First-principles data

## MgO (magnesium oxide) (Fm-3m), primary knock-on oxygen atom, bonded to 6 Mg, 184-atom cell at 0 K, kicked along [-0.24 -0.73 1], 37° from pointing at a bonded neighbour, on a line that passes 0.7 Å from the O atom 2.9 Å ahead, one trajectory after a recoil of 24.8 eV
HSE06 on r²SCAN geometries results
remark: not checked against measurements
total formation energy of the relaxed residual defects: 9.60 eV

## Si<sub>3</sub>N<sub>4</sub> (silicon nitride), primary knock-on nitrogen atom, β-Si3N4 structure, off the threefold axes, bonded to 3 Si, 182-atom cell at 0 K, kicked about 3° off the line of one of its bonds, towards that neighbour, 3° from pointing at a bonded neighbour, 90° from the c axis, on a line that passes 0.1 Å from the Si atom 1.7 Å ahead, one trajectory after a recoil of 46.9 eV
HSE06 on r²SCAN geometries results
remark: not checked against measurements
total formation energy of the relaxed residual defects: 10.11 eV

## Al2O3, recoiling O atom, corundum structure, bonded to 4 Al, 190-atom cell at 0 K, kicked along [0.96 -1 0.04 0.74], 29° from pointing at a bonded neighbour, on a line that passes 0.8 Å from the O atom 2.6 Å ahead
r²SCAN molecular dynamics results
remark: not checked against measurements
stored energy of the relaxed damage for a recoil energy of 46.9 eV: 11.25 eV
stored energy of the relaxed damage for a recoil energy of 51.4 eV: 11.68 eV

## AlN (P63mc), recoiling N atom, wurtzite structure, bonded to 4 Al, 192-atom cell at 0 K, kicked along [-0.79 -0.21 1 -0.34], 40° from pointing at a bonded neighbour, on a line that passes 1.2 Å from the Al atom 1.5 Å ahead, one trajectory after a recoil of 29.7 eV
PBEsol on r²SCAN geometries results
remark: not checked against measurements
total formation energy of the relaxed residual defects: 8.62 eV

## SiGe (F-43m), recoiling Si atom, bonded to 4 Ge, 144-atom cell at 0 K, kicked along [0.34 0.92 -1], 49° from pointing at a bonded neighbour, on a line that passes 1.0 Å from the Si atom 3.8 Å ahead
r²SCAN molecular dynamics results
remark: not checked against measurements
stored energy of the relaxed damage for a recoil energy of 10.9 eV: 7.02 eV
stored energy of the relaxed damage for a recoil energy of 11.9 eV: 7.02 eV

## SiC (silicon carbide) (P6<sub>3</sub>mc), primary knock-on silicon atom, 4H polytype, on one of the polytype's inequivalent sites, bonded to 4 C, 192-atom cell at 0 K, kicked along [1 -0.01 -0.99 -0.23], 4° from pointing at a bonded neighbour, on a line that passes 0.1 Å from the C atom 1.9 Å ahead, one trajectory after a recoil of 20.6 eV
PBEsol on r²SCAN geometries results
remark: not checked against measurements
total formation energy of the relaxed residual defects: 9.76 eV

## HfO<sub>2</sub> (hafnium oxide), primary knock-on oxygen atom, monoclinic baddeleyite structure, axes a < b < c, β = 99°, bonded to 3 Hf, 192-atom cell at 0 K, kicked along [-1 -0.35 0.36], 68° from pointing at a bonded neighbour, on a line that passes 0.8 Å from the Hf atom 3.5 Å ahead, one trajectory after a recoil of 35.7 eV
RPBE on r²SCAN geometries results
remark: not checked against measurements
total formation energy of the relaxed residual defects: 4.93 eV

## C (carbon) (Fd-3m), primary knock-on carbon atom, bonded to 4 C, 184-atom cell at 0 K, kicked about 3° off [100], 52° from pointing at a bonded neighbour, on a line that passes 0.2 Å from the C atom 3.5 Å ahead, one trajectory after a recoil of 32.6 eV
r²SCAN results
remark: not checked against measurements; run without spin, though a magnetic state lies lower
total formation energy of the relaxed residual defects: 18.74 eV